Ca2 Mo1 O5 (space group C2, no. 5) | SevenNet-0 (machine-learned potential) | GH 23.46 GPa | Hill-averaged Young's modulus 63.28 GPa | Poisson's ratio (Hill) 0.349 | polycrystalline longitudinal elastic wave velocity vl 5.443 km/s | speed of sound (shear waves, polycrystal) 2.624 km/s | Debye temperature ΘD from the average sound velocity 351.4 K
Ir5 Ta1 (space group C2/m, no. 12), on the lattice of TaPt5 | PET-OMat-S (machine-learned potential) | GH 145.1 GPa | Hill-averaged Young's modulus 364.4 GPa | Poisson's ratio (Hill) 0.256 | polycrystalline longitudinal elastic wave velocity vl 4.701 km/s | speed of sound (shear waves, polycrystal) 2.694 km/s | Debye temperature ΘD from the average sound velocity 355.0 K